When CaHfNi2 (space group P4/mmm, tetragonal) is calculated with SCAN, the DOS within ~0.4 eV of EF is 0.605 states/eV per atom.